AsMn (Pnma, No. 62), (100) facet, 10.8 Å thick film by DFT-PBEsol -> N(E) within ~0.2 eV of E<sub>F</sub> 0.560 states/eV per atom, spin polarisation near the Fermi level -31.04 %, largest on-site spin moment 3.127 μB
HfSe<sub>4</sub>Zr (R-3m, No. 166), (11-20) facet, 5.0 Å thick film by DFT-PBEsol (remark: doubtful) -> N(E) within ~0.2 eV of E<sub>F</sub> 0.192 states/eV per atom
MnP-type NiSi, (001) facet, 8.5 Å thick film by DFT-PBE -> N(E) within ~0.2 eV of E<sub>F</sub> 0.529 states/eV per atom
MoGe2 (Pnma), (010) surface, 7.0 Å film by DFT-PBE -> N(E) within ~0.2 eV of E<sub>F</sub> 0.468 states/eV per atom
B<sub>4</sub>Fe<sub>2</sub>Mo (Immm, No. 71), (001) facet, 12.5 Å thick film by DFT-r2SCAN -> N(E) within ~0.2 eV of E<sub>F</sub> 0.355 states/eV per atom, spin polarisation near the Fermi level -40.46 %, largest on-site spin moment 1.982 μB
Au (Fm-3m, No. 225), (311) facet, 6.2 Å thick film by DFT-PBEsol -> N(E) within ~0.2 eV of E<sub>F</sub> 0.312 states/eV per atom
TiGeSi (C2/c), (001) surface, 10.9 Å film by DFT-PBE -> N(E) within ~0.2 eV of E<sub>F</sub> 0.659 states/eV per atom
β-Sn (I41/amd), (100) surface, 11.9 Å film by DFT (LDA) (remark: doubtful: the k-mesh, or the interpolation on it, may be too coarse) -> N(E) within ~0.2 eV of E<sub>F</sub> 0.562 states/eV per atom